Computed values

At the HSE06 hybrid DFT level, ordered Cs0.5Rb0.5K2TeH (I4/mmm) (under uniaxial strain of -3% in the [110] direction) shows a calculated min. direct gap of 3.136 eV.
At the r2SCAN+rVV10 level, Co2Cu2NiTa (Imm2) shows a calculated band-gap energy of 0.00 eV.
According to DFT (PBEsol), ScGa4AlSb6 (P3m1) has a hole effective mass (harmonic mean over directions) of 0.143 m_e.
According to rSCAN, As2Cl2SSe (Pm) (remark: doubtful: it includes the strain energy of another functional's geometry) has a ΔH_mix relative to AsSCl (P21/m) and AsSeCl (P21/m) of 2.738 meV per atom.
According to DFT (PBEsol), AlNi6Zr (P4/mmm) ((110)-plane biaxial strain: -3%) (remark: without LO-TO splitting) has a highest-frequency Γ mode without LO–TO splitting of 363 1/cm.
According to PET-MAD-S 1.6 (machine-learned potential), KN2Ta (I-42d) has a Voigt–Reuss–Hill shear modulus of 21.74 GPa, an E_Hill of 57.41 GPa, a C11 of 105.7 GPa, a C12 of 26.21 GPa, a C13 of 38.53 GPa and a C33 of 67.35 GPa.
According to PET-OMat-S+D3(BJ) (machine-learned potential), ordered In0.125Ga0.875Sb (R3m) has a bulk modulus B0 of 47 GPa.
At the PBEsol+DMFT level, YMnPb (P63/mmc) shows a maximum long-time d-shell magnetic moment in the paramagnetic phase of 3.675 μB and a largest instantaneous d-shell magnetic moment of 3.779 μB.
At the PET-OMAD-S (machine-learned potential) level, MoNiTi2 (P4/mmm) shows a volume of 14.2 A^3/atom.
According to DFT (PBEsol), ordered Ga0.75Al0.25P0.75Sb0.25 (R3m) has a C44 of 36.60 GPa, a Poisson's ratio (Hill) of 0.274, a Vickers hardness HV from an empirical formula of 5.796 GPa, a longitudinal sound speed in the polycrystalline material of 5.401 km/s, a transverse sound velocity vt of the polycrystalline aggregate of 3.015 km/s and a Debye temperature ΘD from the average sound velocity of 355.8 K.
At the DFT (PBEsol) level, AgBaZn6 (P4/mmm) shows a theoretical density of 6.670 g/cc, a mean nearest-neighbour distance of 2.692 Å, an a of 4.460 Å, a lattice parameter c of 7.977 Å and a mean bond length between the Zn site and its 5 nearest neighbours of 2.611 Å.
According to r2SCAN meta-GGA, AlFeIrTa (F-43m) has a net spin moment of 0.25 μB per atom.